| Formula | System | Method | Remark | Result |
|---|---|---|---|---|
| amorphous In-Ga mixed oxide with a molar In-to-Ga ratio of 1:5 | O atom (bonded to 3 Ga at 1.85 to 1.93 Å), quenched structure 4, no defects | HSE06 on r2SCAN geometries | such values missed their lab check; a learned potential made the glass | quadrupole coupling C_Q of ¹⁷O 7.06 MHz |
| quartz-type GeO2 | Pt interstitial defect, atoms exchanged with reservoirs of the pure elements | rev-vdW-DF2 with HSE06 band edges | a lower state may be missing; an unsure finite-size correction; not checked against measurements | formation energy with Fermi level in mid gap 2.92 eV; most stable charge with Fermi level in mid gap 2 e |
| reactant complex of the gas-phase abstraction Ta((CH3)3CN)(N(CH3)2)3 + CH3 → Ta(CH3C(CH2)(CH3)N)(N(CH3)2)3 + CH4 | doublet state | ωB97X-D3(BJ) | - | C-H distance (bond that the reaction breaks) 1.10 Å; C-H Mayer bond order (bond that the reaction breaks) 0.96; C-H distance (bond that the reaction forms) 3.63 Å; C-H Mayer bond order (bond that the reaction forms) 0.00 |
| the reaction Co(EtCp)2(g) + Al(CH3)3(g) → CoAl(s) + 19/9 cyclo[C(CHCH3)CHCHCHCH](g) + 11/18 H2(g) + 20/9 CH4(g) | - | RPBE//rev-vdW-DF2 | this method missed its lab check, putting depositions too far uphill | electronic reaction energy -0.71 eV; reaction free energy with each gas at 1 bar (200 °C) -2.58 eV; reaction free energy with each gas at 1 bar (300 °C) -2.92 eV; reaction free energy with each gas at 1 bar (400 °C) -3.27 eV |